Calculated properties

ferroelectric orthorhombic (Pca2_1) Hf₀.₅Zr₀.₅O₂(001) sandwiched between RuAl(110) electrodes under short-circuit conditions (thickness 8 cation planes, ordered alloy, CsCl-structured RuAl at the film's in-plane lattice, abrupt single-domain model, polarization from the cubic fluorite reference, 1/2 H per outermost cation added at the top interface, P pointing up, toward the top interface) was studied in LDA on r2SCAN+rVV10 geometries (remark: not checked against measurements; includes any change in the interface's reconstruction), where its uncorrected E_add(H) relative to the stoichiometric interface and H₂ at 0 K equals -0.76 eV per H added.

The reaction O-GaMe2* + N2O → O-GaMe(OMe)* + N2 (oxidant's insertion; following O-H* + GaMe3 → O-GaMe2* + CH4; the grafted Ga is bonded to one O and one OH of the surface) on (101) face of α-cristobalite (SiO₂) bearing 4.9 single silanols (≡Si–OH) per square nanometre (calculated in a cell of 1.63 square nanometers) was studied in r2SCAN+rVV10, where its calculated E_gap (thin slab, incl. surface states, after reaction, any gas product removed) equals 5.33 eV.

the dissociation step *Ir(CH₂CHCH₂)(CO)₃ → *Ir(CH₂CHCH₂)(CO)₂ + *CO on the (100) facet of Ir was studied in RPBE//rev-vdW-DF2 (remark: it probably has a faster way to split), where its Ea from the adsorbed reactant equals 0.04 eV and its transition-state level on the energy profile, with the gas-phase reactant as zero equals -2.95 eV.

A surface Ni atom (bonded to 9 Ni, and to O of the adsorbate; 0.1 Å above the adsorbate-free surface's top heavy atom; one of 2 alike) beside the adsorbed product of the step MoO2Cl2 → MoO2Cl* + Cl* on clean Ni(111) surface (adsorbate coverage of 1.20 per nm²) was studied in PBEsol ΔSCF on r2SCAN+rVV10 geometries (remark: its lab check passed, but had no case like this; its calibration, in a metal, may not carry over; the product may have lower forms; about the mean of a spin-split line), where its BE(Ni 2p3/2) relative to the Fermi edge with single-line experimental calibration equals 852.04 eV.

Within rev-vdW-DF2, CH₂OH on F-precovered Ru(0001) (11.8 F/nm²) (1.02 nm² of surface per periodic cell) (remark: the layer rearranges into a higher form than its reference, and a lower one may exist) is found to have a Bader charge on the adsorbate (net) of 0.10 e, a Δφ on adsorption of -0.18 eV and a highest adsorbate normal-mode frequency (harmonic approximation) of 3061 1/cm.

Within r2SCAN on r2SCAN+rVV10 geometries, an O atom (in CO; bonded to C) of the adsorbed product of the step CoCp(CO)2 → Co(C5H5)(CO)* + CO* on clean Cu(100) surface (adsorbate coverage of 0.99 per nm²) (remark: the product may have lower forms) is found to have a Bader charge on O in the ground state of -1.10 e, a Bader charge on O in the core-hole state, including the charge of the hole of -0.74 e and an increase in the adsorbate's Bader electron population with the core hole (an overestimate of the charge transfer) of 1.02.

Hf on Ge's site in alpha-quartz GeO2 [P3121] (charge 0) was studied in r²SCAN (remark: such values missed their lab check), where its mean initial-state O 1s binding energy shift of 4 atoms at 1.9 Å from the defect centre, relative to the pristine crystal equals -0.58 eV, its mean initial-state O 1s binding energy shift of 2 atoms at 3.3 Å from the defect centre, relative to the pristine crystal equals 0.14 eV, its mean initial-state Ge 2p binding energy shift of 4 atoms at 3.3 Å from the defect centre, relative to the pristine crystal equals -0.16 eV, its mean initial-state O 1s binding energy shift of 2 atoms at 3.4 Å from the defect centre, relative to the pristine crystal equals -0.08 eV, its mean initial-state O 1s binding energy shift of 2 atoms at 3.7 Å from the defect centre, relative to the pristine crystal equals -0.01 eV and its initial-state chemical shift of the oxygen 1s binding energy for one atom 4.1 Å from the centre of the defect, referenced to the perfect lattice equals 0.01 eV.

An added P atom (bonded to 1 O at 1.65 Å and 2 Si at 2.30 to 2.31 Å; 0.5 Å into the Si from the interface) at a Si dangling bond (backed by two Si and one O) with P in place of the Si (charge 0; 0.5 Å into the Si from the interface) in a stack of Al₂O₃/Si(001) was studied in HSE06 ΔSCF (remark: atoms' shifts narrowly missed their lab check; one small model of the interface), where its P 2p3/2 peak position in binding energy (zero at the Si VBM, one-point experimental calibration) equals 129.56 eV.

Within B3LYP-D4/C-PCM, the first transition state in the aqueous cleavage of the Si-H bond of Si-H on the dimer of a nine-atom cage cut from Si(100) and capped with H (a cluster model of silicon) by OH⁻ with N(CH3)4⁺ (3 further explicit waters, etchant at 1 mol/L, its parts already together, associative path; at this point: Si-O forms) is found to have a silicon–hydrogen separation along the bond to the leaving group of 1.482 Å, a magnitude of the imaginary wavenumber of 102 1/cm, a r(Si–O, forming) of 2.429 Å and an angle θ between the incipient bond and the bond to the leaving group (LG) of 76 degrees.

Within ωB97M-V//ωB97X-D3(BJ), the gas-phase addition Mo((CH3)3CN)2Cl2 + SiH4 → MoH(SiH3NC(CH3)3)((CH3)3CN)Cl2 (remark: not checked against measurements) is found to have an enthalpy change from reactants to products at 298 K of -26.2 kJ mol⁻¹, a reaction Gibbs free energy (T = 100 °C, p = 1 bar) of 32.5 kJ mol⁻¹, a reaction Gibbs free energy (T = 200 °C, p = 1 bar) of 48.1 kJ mol⁻¹, a reaction Gibbs free energy (T = 300 °C, p = 1 bar) of 63.5 kJ mol⁻¹ and a reaction Gibbs free energy (T = 400 °C, p = 1 bar) of 78.7 kJ mol⁻¹.

Mn on the Ga site next to a Ga monovacancy (Mn_Ga–V_Ga) in GaN (gallium nitride) (charge +1, spin 2, about C1 symmetry, nucleus: Mn with 4 N at 1.68 to 1.86 Å, part of the defect and with the most spin) was studied in HSE (remark: not checked against measurements; a state with opposed spins is lower; the ground state is unsure), where its ⁵⁵Mn quadrupole coupling constant CQ equals -31.1 MHz and its ηQ equals 0.88.

Pt on the In site (Pt_In) in InP (indium phosphide) (total spin moment of 3 μB in the 0 charge state and 2 μB in the -1 charge state) was studied in r²SCAN (remark: the spin is unsure; this method missed its lab check), where its (0/-) CTL above the VBM equals 0.64 eV and its (0/-) CTL below the CBM equals 0.38 eV.